PbBi₂S₄ (lead bismuth sulfide) (R-3m) was studied in rev-vdW-DF2, where its compression modulus equals 38 GPa. When PbBi2S4 (galenobismutite, Pnma) is measured, the bulk modulus is 43.9 GPa (single crystal, single-crystal X-ray diffraction).
Rb₂NiF₅ (rubidium nickel fluoride) (P4/mmm) (FM state) was studied in WC, where its net magnetic moment μ equals 0.01 Bohr magnetons per atom.
Within PET-OMat-S (machine-learned potential), AlMo (I41/amd) is found to have a relative energy vs. the C2/m polymorph of -42.58 meV atom⁻¹.
Pb₂SnSTe₂ (Imm2) was studied in GGA-PBEsol, where its ΔHf equals -0.37 eV atom⁻¹.
NiSi (nickel silicide) (C2) was studied in LAK (remark: doubtful: it includes the strain energy of another functional's geometry), where its E − E(Pmmn ordering) equals 177.9 meV atom⁻¹.
Within rev-vdW-DF2, MoS2 (P63mc) is found to have a ΔHf of -0.77 eV atom⁻¹. As measured, MoS2 (molybdenite, C7, P63/mmc) has a formation enthalpy of -276.1 kJ/mol (298.15 K).
Within HSE06 hybrid DFT, Mn2GeBr6 (P-31c) is found to have a largest on-site spin moment of 4.562 μB.
Within PET-MAD-S 1.6 (machine-learned potential), Rh4Zn3Sn (I4/mmm) is found to have a c44 of 89.76 GPa, a Poisson's ratio νH in the Hill approximation of 0.294, a longitudinal wave velocity of the polycrystalline aggregate of 5.141 km/s, a transverse wave speed cT in a polycrystalline solid of 2.777 km/s and a Debye temperature from elastic wave velocities of 381.9 K.